DFT results

formula	symmetry	system	method	remark	result
NbWAlC (niobium tungsten aluminum carbide)	P3̄m1, trigonal	neutral aluminum on the niobium site (Al_Nb), relative to the pure elements, supercell of 32 atoms	PET-OMat-S (machine-learned potential)	-	defect formation energy 1.7 eV
intermetallic Fe₈Al	I4/mmm, tetragonal	cobalt-for-iron substitution (Co_Fe) (next to 1 Al and 13 Fe), 1-in-24 replacement	r2SCAN meta-GGA	-	average DOS within approximately ±0.4 eV of the Fermi level 0.678 states/eV per atom; spin polarisation of the electronic states near the Fermi level -48.33 %; total spin moment m_s of the cell 60.17 μB; maximum atom-resolved spin moment 2.774 μB
intermetallic Pd₄Au₅	Immm, orthorhombic	(001) surface plane, slab thickness = 11.9 Å	HSE06 hybrid DFT	-	average DOS within approximately ±0.2 eV of the Fermi level 0.343 states/eV per atom
RbNbCl6	R-3	(11-20) surface, 4.7 Å film	HSE06 hybrid DFT	-	ionization energy 8.4 eV
intermetallic Sc₂HfRu₃	P4/mmm, tetragonal	-	DFT (PBEsol)	-	average DOS within approximately ±0.2 eV of the Fermi level 0.616 states/eV per atom; G_H 77.96 GPa; VRH-averaged elastic modulus E 203.5 GPa; elastic constant C11 321.2 GPa; elastic constant C12 106.8 GPa; elastic constant C13 101.6 GPa
Li2NbVSe4	P-6m2	(11-20) surface, 8.6 Å film	DFT (PBEsol)	doubtful	magnetic moment 0.0 Bohr magnetons per atom
intermetallic V₂MoCr	P4/mmm, tetragonal	neutral vanadium vacancy (Vac_V), supercell of 32 atoms	r2SCAN+rVV10	-	average DOS within approximately ±0.4 eV of the Fermi level 0.888 states/eV per atom
O₂Se	P2₁2₁2₁, orthorhombic	-	r2SCAN+rVV10	-	calculated largest spacing between adjacent energy levels near the Fermi level 3.816 eV; calculated energy gap between occupied and unoccupied states 3.816 eV
As₄BiLa₅	I4/mmm, tetragonal	-	DFT (PBEsol)	-	average DOS within approximately ±0.4 eV of the Fermi level 0.187 states/eV per atom
HfPt₄S₄Se₆	Cm, monoclinic	freestanding sheet, number of layers: 1	EV93	-	electron affinity χ 4.2 eV
intermetallic ScAgZn₂	F4̄3m, cubic	-	r2SCAN meta-GGA	-	length of lattice vector a 6.424 Å; crystal density 7.105 g/cm^3; average nearest-neighbor distance ⟨d_NN⟩ 2.782 Å; smallest interatomic separation 2.782 Å
Sr₃NiAl₃Ge₂ (strontium nickel aluminum germanide)	P31m, trigonal	neutral aluminum vacancy (V_Al), supercell of 27 atoms	HISS	-	average DOS within approximately ±0.4 eV of the Fermi level 0.329 states/eV per atom